When a neutral Si-site vacancy (V_Si) (next to 2 Ge, 2 Mo, 2 Si and 2 Ta) in TaMo3Ge4Si4 (Pm) (24 atoms per supercell, pure elements as reference) is calculated with HSE06 (remark: doubtful: it includes the strain energy of another functional's geometry), the defect formation enthalpy ΔHf is 3.23 eV.